| Compound | Space group | Theory | Remark | BaTiAs2O8–BaTiP2O8 mixing energy (P-3 endmembers as reference) [meV/atom] |
|---|---|---|---|---|
| BaTiAsPO8 | P3, trigonal | HSE12s | doubtful: it includes the strain energy of another functional's geometry | 4.900 |